First-principles data

compound & symmetry & case & method & remark & result \\
\hline
CsCl-type CdO & - & at 3 GPa & M06-SX & - & average DOS within approximately ±0.2 eV of the Fermi level 0.024 states/eV per atom \\
Al4Ru5 & I4/mmm, tetragonal & - & BLYP & doubtful & average DOS within approximately ±0.2 eV of the Fermi level 0.731 states/eV per atom \\
NiZrGeAs & P4/nmm, tetragonal & at 2 GPa & DFT (PBEsol) & - & average DOS within approximately ±0.2 eV of the Fermi level 0.741 states/eV per atom; spin polarization near E_F -18.51 %; largest single-site spin moment (m_max) 0.134 μ_B \\
Ir3Au & R-3m, rhombohedral & - & OFR2 & - & average DOS within approximately ±0.2 eV of the Fermi level 0.919 states/eV per atom; mean Fermi speed 5.255 10⁵ m/s; energy relative to the I4/mmm phase -159.6 meV per atom \\